Computed values

Task: estimate the r2SCAN result for Rh1 Si3 Y2 (P6$_{3}$/mmc, no. 194).
Answer: heat of formation -1.0 eV/atom